{"compound": "BiTaO4", "space_group": "P-1", "system": "Mo substituting for Bi (site 2 of 2), 1 in 4", "method": "hybrid DFT (HSE06)", "computed electronic gap between occupied and empty levels [eV]": 2.218, "total spin magnetic moment of the cell [μ_B]": 3}
{"compound": "β-gallium(II) sulfide", "space_group": "P6_3/mmc", "system": "carbon on the gallium site (C_Ga), 25% C doping", "method": "rVV10", "computed electronic gap between occupied and empty levels [eV]": 0.000}
{"compound": "tetragonal As2Ga3Sb", "space_group": "P-4m2", "system": "phosphorus on the antimony site (P_Sb), sublattice concentration 1/4", "method": "DFT (PBEsol)", "computed electronic gap between occupied and empty levels [eV]": 0.148}
{"compound": "CaH4SeO6", "space_group": "C2/c", "system": "neutral H vacancy (site 1 of 2), 24-atom cell", "method": "LAK", "computed electronic gap between occupied and empty levels [eV]": 2.162}
{"compound": "rhombohedral In3N2P", "space_group": "R3", "method": "hybrid DFT (HSE06)", "computed electronic gap between occupied and empty levels [eV]": 0.065}
{"compound": "trigonal Cd3Mg3Se4Te2", "space_group": "P3m1", "system": "arsenic on the tellurium site (As_Te) (next to 4 Cd), sublattice concentration 1/8", "method": "DD-r2SCANH", "computed electronic gap between occupied and empty levels [eV]": 0.000}
{"compound": "cubic Sr2AlNbO6 (strontium aluminum niobate)", "space_group": "Fm-3m", "system": "ruthenium on the niobium site (Ru_Nb), sublattice concentration 1/4", "method": "hybrid DFT (HSE06)", "computed electronic gap between occupied and empty levels [eV]": 2.685, "total spin magnetic moment of the cell [μ_B]": 3, "maximum local spin moment [μ_B]": 2.081}
{"compound": "rhombohedral AuCrF6", "space_group": "R-3", "system": "nickel on the chromium site (Ni_Cr), sublattice concentration 1/4", "method": "r2SCAN+rVV10", "computed electronic gap between occupied and empty levels [eV]": 0.000}